crystal	symmetry	case	functional	result
NbVAu2	P4/mmm	+1.5% biaxial strain in the (110) plane	LDA	density of states within about 0.2 eV of the Fermi level 1.150 states/eV per atom; mean Fermi velocity 3.361 10⁵ m/s
TiNb2Mn3	P4/mmm	-1% uniaxial strain along [100]	PBEsol	density of states within about 0.2 eV of the Fermi level 0.733 states/eV per atom; spin polarisation near the Fermi level -9.02 %; largest spin moment on one atom 0.121 μB; energy relative to the unstrained cell 1.562 meV/atom; uniaxial stress, positive in tension -3.672 GPa